Calculated properties

formula & symmetry & system & functional & remark & result \\
\hline
TiVMoCo & F-43m & (110) surface, 8.4 Å film & r²SCAN & - & average nearest-neighbour interatomic distance 2.468 Å; separation of the film's two opposite outermost atomic planes 6.479 Å; shortest interatomic distance 2.379 Å \\
tetragonal magnesium indium selenide (MgIn2Se4) & No. 111 & Sb substituting for Se, substitution level 1/16 & HSE06 & - & calculated largest energy gap near the Fermi level 1.234 eV; calculated energy gap between occupied and unoccupied states 1.234 eV; cell spin magnetic moment 1 Bohr magnetons; largest on-site spin moment 0.412 Bohr magnetons \\
orthorhombic MoSnIn2O8 & No. 65 & neutral In vacancy, 24-site supercell & PBEsol & - & cell spin magnetic moment 3 Bohr magnetons; largest on-site spin moment 0.447 Bohr magnetons \\
cubic MoV(110) & No. 221 & film 6.4 angstroms in thickness & r²SCAN & - & surface formation energy 2.99 J m-2 \\
orthorhombic dicobalt germanide (Co2Ge) & No. 62 & (100) slab, film 4.9 angstroms in thickness & HISS & doubtful: it includes the strain energy of another functional's geometry & surface formation energy 0.45 J m-2 \\
tetragonal Mg3Ge2(100) & No. 96 & film 8.0 angstroms in thickness & TM & doubtful: it includes the strain energy of another functional's geometry & surface formation energy 0.82 J m-2 \\
MnZnGa2 & P4/mmm & Re substituting for Mn, 1 in 8 & HSE06 & - & substitutional energy 1.21 eV \\
orthorhombic AgPtLa2Mg4 & No. 38 & neutral Mg vacancy (next to 2 Ag, 5 La, 4 Mg and 1 Pt), 32-atom cell, μi = μi(pure element) & r²SCAN & - & formation energy 1.48 eV \\
orthorhombic Pt2EuSi2 & No. 69 & neutral Eu-on-Pt antisite, 30-site supercell & HSE06 & - & electronic DOS in a window of about ±0.4 eV centered on the Fermi energy 0.379 states/eV per atom; spin polarization near the Fermi level 2.03 %; cell spin magnetic moment 7.034 Bohr magnetons; largest on-site spin moment 6.894 Bohr magnetons \\
tetragonal ditantalum silicide (Ta2Si) & No. 140 & - & HSE06 & - & electronic DOS in a window of about ±0.4 eV centered on the Fermi energy 0.426 states/eV per atom \\
monoclinic GaIn5As2Sb4 & No. 6 & neutral Sb self-interstitial, 24-atom cell, μi = μi(pure element) & PBEsol & - & formation energy 0.95 eV \\
trigonal Al3Sc2YN6 & No. 164 & Hf substituting for Sc, substitution level 1/8 & HSE06 & - & calculated largest energy gap near the Fermi level 0.679 eV; calculated energy gap between occupied and unoccupied states 0.000 eV \\
rhombohedral Ge5Si & No. 155 & Sn substituting for Si, substitution level 1/8 & mBEEF & doubtful: it includes the strain energy of another functional's geometry & substitutional energy 0.37 eV \\
LiBC4N4 & P-43m & Al substituting for B, 1 in 4 & HSE06 & - & calculated largest energy gap near the Fermi level 7.734 eV; calculated energy gap between occupied and unoccupied states 7.734 eV \\
tetragonal Ga5Co4Rh & No. 123 & neutral Rh vacancy, 40-atom cell, μi = μi(pure element) & SevenNet-l3i5 (machine-learned potential) & - & formation energy 1.25 eV \\
AuCu7 & Fm-3m & neutral Au vacancy, 32-atom cell, Cu-rich & r²SCAN & - & formation energy 1.39 eV \\